- In₂GeSiO₇ (No. 8), uniaxial strain ∥ [100]: -0.75%: GGA-PBEsol energy relative to the unstrained cell 0.270 meV/atom, uniaxial stress, positive in tension -0.748 GPa
- HfTi3O8 (Cm), -2.25% biaxial strain in the (001) plane: PET-OMAD-S (machine-learned potential) energy relative to the unstrained cell 11.93 meV/atom, mean in-plane stress, positive in tension -6.493 GPa
- GeBi2S2Te2, sheet, +1% biaxial strain in its plane: MACE-MPA-0 (machine-learned potential) energy relative to the unstrained cell 1.204 meV/atom, mean in-plane stress, positive in tension 0.863 N/m
- wolframite-type ScTaO4 (P2/c), +1.6% biaxial strain in the (100) plane: PET-OMat-S (machine-learned potential) energy relative to the unstrained cell 4.368 meV/atom, mean in-plane stress, positive in tension 3.603 GPa